- orthorhombic BrLuSe (space group Pmmn): r²SCAN+rVV10 shifted to the HSE06 gap energy at which direct absorption first reaches 1 per micrometre 4.00 eV, calculated blueshift of the absorption onset from the bandgap 0.88 eV, energy at which direct absorption first reaches 10 per micrometre 4.09 eV, α_dir(589 nm) 0.00 per μm, η_max of an ideal 0.5 μm thick solar cell (direct transitions only) 0.1 %
- triclinic C11H15N3O4S (space group P-1): r²SCAN+rVV10 shifted to the HSE06 gap energy at which direct absorption first reaches 1 per micrometre 3.36 eV, calculated blueshift of the absorption onset from the bandgap 0.05 eV, energy at which direct absorption first reaches 10 per micrometre 3.43 eV, α_dir(589 nm) 0.00 per μm, η_max of an ideal 0.5 μm thick solar cell (direct transitions only) 1.7 %
- monoclinic Al2GeMgO6 (space group C2/c): r²SCAN shifted to the HSE06 gap energy at which direct absorption first reaches 1 per micrometre 4.74 eV, calculated blueshift of the absorption onset from the bandgap 0.08 eV, energy at which direct absorption first reaches 10 per micrometre 6.43 eV, α_dir(589 nm) 0.00 per μm, η_max of an ideal 0.5 μm thick solar cell (direct transitions only) 0.0 %
- LiBaAuS2 (space group P2/c): r²SCAN+rVV10 shifted to the HSE06 gap energy at which direct absorption first reaches 1 per micrometre 3.17 eV, calculated blueshift of the absorption onset from the bandgap 0.57 eV, energy at which direct absorption first reaches 10 per micrometre 3.53 eV, α_dir(589 nm) 0.00 per μm, η_max of an ideal 0.5 μm thick solar cell (direct transitions only) 2.4 %
- monoclinic Cl8Fe2FrNa (space group C2/m): r²SCAN+U+rVV10 shifted to the HSE06 gap energy at which direct absorption first reaches 1 per micrometre 3.73 eV, calculated blueshift of the absorption onset from the bandgap 0.10 eV, energy at which direct absorption first reaches 10 per micrometre 3.88 eV, α_dir(589 nm) 0.00 per μm, η_max of an ideal 0.5 μm thick solar cell (direct transitions only) 0.5 %
- monoclinic C10H8CdN2O2S2 (space group P21/c): r²SCAN+rVV10 shifted to the HSE06 gap energy at which direct absorption first reaches 1 per micrometre 3.60 eV, calculated blueshift of the absorption onset from the bandgap 0.06 eV, energy at which direct absorption first reaches 10 per micrometre 3.72 eV, α_dir(589 nm) 0.00 per μm, η_max of an ideal 0.5 μm thick solar cell (direct transitions only) 0.9 %
- trigonal CsF6LiTh (space group P312): r²SCAN shifted to the HSE06 gap energy at which direct absorption first reaches 1 per micrometre 8.84 eV, calculated blueshift of the absorption onset from the bandgap 0.59 eV, energy at which direct absorption first reaches 10 per micrometre 9.49 eV, α_dir(589 nm) 0.00 per μm, η_max of an ideal 0.5 μm thick solar cell (direct transitions only) 0.0 %
- orthorhombic CuO3PbY (space group Cmcm): r²SCAN shifted to the HSE06 gap energy at which direct absorption first reaches 1 per micrometre 3.28 eV, calculated blueshift of the absorption onset from the bandgap 0.33 eV, energy at which direct absorption first reaches 10 per micrometre 3.52 eV, α_dir(589 nm) 0.00 per μm, η_max of an ideal 0.5 μm thick solar cell (direct transitions only) 2.1 %
- trigonal InO6ScTe (space group P-31c): r²SCAN shifted to the HSE06 gap energy at which direct absorption first reaches 1 per micrometre 3.93 eV, calculated blueshift of the absorption onset from the bandgap 0.19 eV, energy at which direct absorption first reaches 10 per micrometre 5.22 eV, α_dir(589 nm) 0.00 per μm, η_max of an ideal 0.5 μm thick solar cell (direct transitions only) 0.1 %
- monoclinic Ag2Cs2SSe (space group P21/m): r²SCAN+rVV10 shifted to the HSE06 gap energy at which direct absorption first reaches 1 per micrometre 3.25 eV, calculated blueshift of the absorption onset from the bandgap 0.29 eV, energy at which direct absorption first reaches 10 per micrometre 3.67 eV, α_dir(589 nm) 0.00 per μm, η_max of an ideal 0.5 μm thick solar cell (direct transitions only) 2.6 %
- rhombohedral I6In2RbTb (space group R3): r²SCAN+rVV10 shifted to the HSE06 gap (remark: 4f levels left out) energy at which direct absorption first reaches 1 per micrometre 3.20 eV, calculated blueshift of the absorption onset from the bandgap 0.10 eV, energy at which direct absorption first reaches 10 per micrometre 3.42 eV, α_dir(589 nm) 0.00 per μm, η_max of an ideal 0.5 μm thick solar cell (direct transitions only) 2.7 %
- MgI2·2H2O (space group C2/m): r²SCAN+rVV10 shifted to the HSE06 gap energy at which direct absorption first reaches 1 per micrometre 5.09 eV, calculated blueshift of the absorption onset from the bandgap 0.17 eV, energy at which direct absorption first reaches 10 per micrometre 5.79 eV, α_dir(589 nm) 0.00 per μm, η_max of an ideal 0.5 μm thick solar cell (direct transitions only) 0.0 %
- trigonal Br8FrIn3 (space group P-3m1): r²SCAN+rVV10 shifted to the HSE06 gap energy at which direct absorption first reaches 1 per micrometre 3.02 eV, calculated blueshift of the absorption onset from the bandgap 0.33 eV, energy at which direct absorption first reaches 10 per micrometre 3.54 eV, α_dir(589 nm) 0.00 per μm, η_max of an ideal 0.5 μm thick solar cell (direct transitions only) 3.8 %
- monoclinic CeO4Rb2Sr (space group P2/m): r²SCAN shifted to the HSE06 gap energy at which direct absorption first reaches 1 per micrometre 4.37 eV, calculated blueshift of the absorption onset from the bandgap 0.31 eV, energy at which direct absorption first reaches 10 per micrometre 4.72 eV, α_dir(589 nm) 0.00 per μm, η_max of an ideal 0.5 μm thick solar cell (direct transitions only) 0.0 %
- monoclinic AsKO5Th (space group C2/c): r²SCAN shifted to the HSE06 gap energy at which direct absorption first reaches 1 per micrometre 6.40 eV, calculated blueshift of the absorption onset from the bandgap 1.84 eV, energy at which direct absorption first reaches 10 per micrometre 6.93 eV, α_dir(589 nm) 0.00 per μm, η_max of an ideal 0.5 μm thick solar cell (direct transitions only) 0.0 %
- BaTeO3 (space group P21/m): r²SCAN shifted to the HSE06 gap energy at which direct absorption first reaches 1 per micrometre 3.90 eV, calculated blueshift of the absorption onset from the bandgap 0.01 eV, energy at which direct absorption first reaches 10 per micrometre 4.70 eV, α_dir(589 nm) 0.00 per μm, η_max of an ideal 0.5 μm thick solar cell (direct transitions only) 0.1 %